Calculated properties

Within rev-vdW-DF2, a parallel bilayer of WSi2N4 in AbBcBbA AbBcBbA stacking (at -2% biaxial strain, sites lettered from the bottom, anions in capitals) (remark: not checked against measurements) is found to have an energy relative to AbBcBbA BcCaCcB stacking of 50.69 meV per unit cell and an interlayer spacing between the facing atomic planes of 3.438 Å.